Calculated properties

| Compound | Functional | Shortest distance across the interface [Å] | Interface dipole [eV] |
|---|---|---|---|
| ZrN(100)/RbCl(100) stack | r²SCAN+rVV10 | 3.04 | 1.28 |
| Dy(10-10)/TaON(100) stack | r²SCAN+rVV10 | 2.14 | -1.83 |
| TiW(100) [bcc (100)]/MgB4(101) stack | r²SCAN+rVV10 | 2.29 | 1.25 |
| HfMo2(100)/BeS(100) stack | r²SCAN+rVV10 | 2.22 | -0.196 |